Formula & Symmetry & Theory & Net moment [μB/atom] & expt. \\
\hline
Ti$_7$Al$_6$ & R-3m & r2SCAN & 0.03 & - \\
Gd$_3$OSF$_5$ & Pm & r2SCAN & 0.00 & - \\
Ti$_4$NiGa$_3$ & Pmm2 & r2SCAN & 0.14 & - \\
CoZn$_6$ & Cmmm & r2SCAN & 0.00 & - \\
Mn3Ni2RhAs3 & Amm2 & r2SCAN & 0.00 & - \\
CuAm2(SO4)2(TeO3)2 & P-1 & r2SCAN & 0.52 & - \\
V$_5$Ru$_6$Si & P2/m & r2SCAN & 0.00 & - \\
Rb$_3$Mn$_2$PdCl$_9$ & P-3m1 & r²SCAN+U+rVV10 & 0.00 & - \\
C10H12Cl2CuN4O2 & P-1 & r²SCAN+rVV10 & 0.00 & - \\
CoHf$_3$Se$_6$ & R-3 & r2SCAN & 0.00 & - \\
ScTa3Fe8 & R3m & r2SCAN & 1.28 & - \\
Ta$_2$Mn$_3$Fe & P6$_3$/mmc & r2SCAN & 0.00 & - \\
Y6PdS4 & Cmcm & r2SCAN & 0.05 & - \\
YFeIrO6 & P-31c & r²SCAN+U & 0.22 & - \\
Ni$_2$MnGa & I4/mmm & r2SCAN & 1.18 & Ni2MnGa (Fm-3m): saturation moment per atom 1.05 μB \\
CuFeI4 & I-4 & r²SCAN+U+rVV10 & 0.00 & - \\
MgMnRh$_4$Al$_2$ & P4/mmm & r2SCAN & 0.00 & - \\
Tl$_2$PaOs$_3$O$_{12}$ & R-3m & r2SCAN & 0.00 & - \\
Li$_6$RuN$_4$ & P4$_2$/nmc & r2SCAN & 0.00 & - \\
Mo$_2$Co$_3$Ir$_3$ & Pm & r2SCAN & 0.00 & - \\
Eu$_2$ScMoO$_6$ & P2$_1$/c & r²SCAN+U & 1.50 & - \\
LiNiPaS$_3$ & P2$_1$/m & r2SCAN & 0.00 & - \\
RbGdF$_4$ & P4/mmm & r2SCAN & 1.17 & - \\
V$_2$Pd$_8$In & C2/m & r2SCAN & 0.00 & - \\
Ba$_2$NiN$_2$ & I4/mmm & r2SCAN & 0.00 & - \\
AcZnPuO$_6$ & P312 & r²SCAN+U & 0.11 & - \\
Sc$_2$Ni$_2$Rh$_4$B & I4/mmm & r2SCAN & 0.20 & - \\
V$_2$CrCo$_3$ & Cmmm & r2SCAN & 0.00 & - \\
Ti$_6$Pd$_5$Pt & Immm & r2SCAN & 0.00 & - \\
Ra$_3$Mn$_2$RuO$_9$ & R3m & r²SCAN+U & 0.00 & - \\
Pu$_2$Ti$_2$O$_5$S$_2$ & I4/mmm & r2SCAN & 0.91 & - \\
NiSn3(PO4)4 & Pm & r²SCAN+U & 0.00 & - \\